DFT results

r²SCAN predicts that Ba2NdSbO6 (R-3) has a LTC in the direction of easiest heat flow at 300 K from the phonon Boltzmann equation at the r2SCAN level of 1.49 W/m-K. r2SCAN+rVV10 gives CdSiN2 (Pna2_1) a LTC in the direction of easiest heat flow at 300 K from the phonon Boltzmann equation at the r2SCAN level of 29.79 W/m-K. r2SCAN+rVV10 predicts that Cd2ZnTe3 (Cc) has a LTC in the direction of easiest heat flow at 300 K from the phonon Boltzmann equation at the r2SCAN level of 4.23 W/m-K. r2SCAN+rVV10 gives PbSnTe2 (R-3m) a LTC in the direction of easiest heat flow at 300 K from the phonon Boltzmann equation at the r2SCAN level of 1.15 W/m-K. r²SCAN predicts that SrGa2Sb2 (P2/m) has a LTC in the direction of easiest heat flow at 300 K from the phonon Boltzmann equation at the r2SCAN level of 4.46 W/m-K. r2SCAN+rVV10 predicts that Mg2HgTe3 (Cc) has a LTC in the direction of easiest heat flow at 300 K from the phonon Boltzmann equation at the r2SCAN level of 1.29 W/m-K. r2SCAN+rVV10 gives chalcopyrite CdSiAs2 a LTC in the direction of easiest heat flow at 300 K from the phonon Boltzmann equation at the r2SCAN level of 7.74 W/m-K. r²SCAN predicts that Sr6YSc(BO3)6 (R-3) has a LTC in the direction of easiest heat flow at 300 K from the phonon Boltzmann equation at the r2SCAN level of 1.83 W/m-K. r²SCAN gives KMgAs (P4/nmm) a LTC in the direction of easiest heat flow at 300 K from the phonon Boltzmann equation at the r2SCAN level of 5.76 W/m-K. r2SCAN+rVV10 gives InSe3 (P1) a LTC in the direction of easiest heat flow at 300 K from the phonon Boltzmann equation at the r2SCAN level of 2.06 W/m-K. r2SCAN+rVV10 gives CdAlBiTe (R3m) a LTC in the direction of easiest heat flow at 300 K from the phonon Boltzmann equation at the r2SCAN level of 6.50 W/m-K. r²SCAN gives Zn3SeS2 (Cc) a LTC in the direction of easiest heat flow at 300 K from the phonon Boltzmann equation at the r2SCAN level of 19.27 W/m-K. r2SCAN+rVV10 predicts that Hg2BeTe3 (Cc) (temperature: 300) has a LTC in the direction of easiest heat flow at 300 K from the phonon Boltzmann equation at the r2SCAN level of 0.73 W/m-K, a directionally averaged lattice thermal conductivity κl at 300 K for a monoisotopic composition (Peierls–Boltzmann equation, r2SCAN) of 0.66 W/m-K, a proportion of heat-carrying phonon scattering due to four-phonon interactions in an r2SCAN BTE calculation at 300 K of 30.4 %, a phonon mean free path at 50% cumulative lattice thermal conductivity at 300 K (BTE, r2SCAN) of 47.4 nm, a lattice thermal conductivity along the a axis at 300 K from the Boltzmann transport equation with r2SCAN of 0.66 W/m-K and a lattice thermal conductivity along the b axis at 300 K (BTE, r2SCAN) of 0.59 W/m-K. r²SCAN gives BeSnP2 (I-42d) a LTC in the direction of easiest heat flow at 300 K from the phonon Boltzmann equation at the r2SCAN level of 36.95 W/m-K. r²SCAN gives LiZn2F5 (C2/c) (temperature: 300) a LTC in the direction of easiest heat flow at 300 K from the phonon Boltzmann equation at the r2SCAN level of 1.94 W/m-K, a directionally averaged lattice thermal conductivity κl at 300 K for a monoisotopic composition (Peierls–Boltzmann equation, r2SCAN) of 1.66 W/m-K, a proportion of heat-carrying phonon scattering due to four-phonon interactions in an r2SCAN BTE calculation at 300 K of 17.6 %, a phonon mean free path at 50% cumulative lattice thermal conductivity at 300 K (BTE, r2SCAN) of 7.6 nm, a lattice thermal conductivity along the a axis at 300 K from the Boltzmann transport equation with r2SCAN of 1.66 W/m-K and a lattice thermal conductivity along the b axis at 300 K (BTE, r2SCAN) of 1.51 W/m-K. r²SCAN predicts that ZrOSe (P2_13) has a LTC in the direction of easiest heat flow at 300 K from the phonon Boltzmann equation at the r2SCAN level of 8.09 W/m-K.